Within PET-OMat-S (machine-learned potential), AlGa2YN4 (Pm) is found to have a volume per atom of 13 A^3/atom.